First-principles data

According to r2SCAN, CaRu2O6 (space group P-31m) (at 600 K) has a median heat-carrier speed in the most thermally conductive direction of 2.3 km s⁻¹ and a median lifetime of phonons carrying heat along the best-conducting direction of 3.2 ps.

At the r2SCAN level, barium yttrium oxide (BaY$_2$O$_4$) (space group Pnma) (for T = 600 K) shows a phonon frequency at which cumulative κ$_{lat}$ reaches 50% of the total of 62 cm^-1 and a phonon frequency at which cumulative κ$_{lat}$ reaches 90% of the total of 174 cm^-1.

At the r2SCAN+rVV10 level, MgGa$_2$Te$_4$ (space group I$\bar{4}$) shows a volume of 31.9 Å^3/atom.

According to r2SCAN, CaZrV$_2$O$_8$ (space group I$\bar{4}$m2) (remark: signs depend on the cell's orientation) has a second-harmonic generation coefficient d31 of -3.54 pm/V.

According to r2SCAN+rVV10, RbSmTe$_2$ (space group R$\bar{3}$m) (for T = 300 K) has a phonon frequency at which cumulative κ$_{lat}$ reaches 50% of the total of 48 cm^-1 and a phonon frequency at which cumulative κ$_{lat}$ reaches 90% of the total of 90 cm^-1.

At the HSE06 + SOC level, holes in Sn2P2Se6 (space group P21/c) shows a (S²σ/τ)_max at T = 300 K of 10 ×10¹⁰ W/(m K² s), a (S²σ/τ)_max at T = 600 K of 22 ×10¹⁰ W/(m K² s) and a (S²σ/τ)_max at T = 900 K of 27 ×10¹⁰ W/(m K² s).

At the r2SCAN + SOC level, CoSc$_7$Br$_{12}$ (space group R$\bar{3}$) (remark: The undoped crystal's own electrons and holes change the coefficient by 10 μV/K or more up to 10¹⁹ per cm³ at 300 K, up to 10²¹ at 600 K and up to 10²¹ at 900 K, and the second set's often at heavier doping and lower temperature too. Those values hang on the gap, and on giving electrons and holes the same relaxation time. r2SCAN usually makes a gap too narrow. HSE06 gives these bands a gap of 0.64 eV) shows a carrier concentration n = p in the undoped material at 300 K of 1.2e+19 cm⁻³, a carrier concentration n = p in the undoped material at 600 K of 2.2e+20 cm⁻³ and a carrier concentration n = p in the undoped material at 900 K of 6.2e+20 cm⁻³.

At the r2SCAN level, Mg$_4$In$_2$N (space group I4$_1$/amd) shows a pressure shift rate of the highest-frequency vibrational mode of 7.7 cm-1/GPa, a Gruneisen parameter of the highest phonon mode of 0.97, a smallest Gruneisen parameter of phonon modes at 50 cm-1 and above of 0.83 and a B$_0$ of 66 GPa.